Calculated properties

GGA-PBE gives the Fe_Mn defect in 2-MnP4 (doped with 25% iron) a lattice constant a of 5.113 Å, a lattice constant b of 5.858 Å, a lattice constant c of 5.874 Å, a mean distance from the doped site to its 6 nearest neighbours of 2.265 Å and a change in volume per atom of 0.687 %.
r2SCAN meta-GGA predicts that the Si_B defect in RbMgBO3 (space group No. 194) (1 out of 6) has a lattice constant a of 5.379 Å, a lattice constant c of 5.768 Å, a mean distance from the doped site to its 3 nearest neighbours of 1.641 Å and a change in volume per atom of 3.729 %.